Simulation summary

Crystal, Space group, System, Method, Result
PtCu6, R-3m, -2% biaxial strain in the (0001) plane, PET-OMat-S (machine-learned potential), strain energy Es 9.511 meV per atom; mean in-plane stress σ∥ (positive = tensile) -6.388 GPa
rhombohedral ordered In0.2Ga0.4Al0.4Sb, R3m, [11-20]–[1-100] shear strain: +3.6%, PET-OMat-S (machine-learned potential), strain energy Es 3.413 meV per atom; shearing stress 0.973 GPa
hexagonal Al1 Ni4 Y1, P-6m2, +1% equibiaxial strain in (10-10), SevenNet-0 (machine-learned potential), strain energy Es 1.951 meV per atom; mean in-plane stress σ∥ (positive = tensile) 2.165 GPa
orthorhombic Eu1 Gd2 O3, Imm2, +3% [100] uniaxial strain, MACE-MPA-0 (machine-learned potential), strain energy Es 4.343 meV per atom; stress along the uniaxial loading direction (positive for tension) 2.332 GPa
trigonal As1 Ga1 In3 N3, P3m1, -1% equibiaxial strain in (11-20), DFT (PBE), strain energy Es 1.574 meV per atom; mean in-plane stress σ∥ (positive = tensile) -1.565 GPa
rhombohedral ordered Ge0.625Si0.375, R3m, +1.5% equibiaxial strain in (0001), GFN1-xTB (tight binding), strain energy Es 4.796 meV per atom; mean in-plane stress σ∥ (positive = tensile) 2.138 GPa
orthorhombic B2 Co1 Fe1, Amm2, +2% [100] uniaxial strain, SevenNet-0 (machine-learned potential), strain energy Es 1.888 meV per atom; stress along the uniaxial loading direction (positive for tension) 4.222 GPa
monoclinic ordered AlP0.375As0.625, Pm, "uniaxial [001] strain of -3.6%, laterally clamped", PET-OMat-S (machine-learned potential), strain energy Es 13.56 meV per atom; stress along the uniaxial loading direction (positive for tension) -5.427 GPa